DFT results

r²SCAN gives a (013)-oriented NiHfSi surface [Pnma, orthorhombic] (no spin) a work function of 4.23 eV.

r²SCAN gives a (0001)-oriented HgScB surface [R-3m, rhombohedral] a work function of 4.14 eV.

r²SCAN predicts that a (041)-oriented In2NiLu surface [Cmcm, orthorhombic] (no spin) has a work function of 3.90 eV.

r²SCAN gives a (210)-oriented CuZrGe surface [Pnma, orthorhombic] a work function of 4.25 eV.